[r²SCAN+rVV10] orthorhombic Pca2_1 ZrO2 with La and Ti on 12.5% and 6.25% of the cation sites and compensating V_O on 3.12% of the O sites, stress-free, one quasi-random Zr26La4Ti2O62 cell, single domain, axis 1 the long one and 3 along the polarization as counted from fluorite (remark: not checked against measurements; the polar phase is strongly distorted): piezoelectric constant d31 = 12.1 pm/V, piezoelectric constant d32 = -7.1 pm/V, piezoelectric constant d15 = 13.7 pm/V, piezoelectric constant d24 = 33.0 pm/V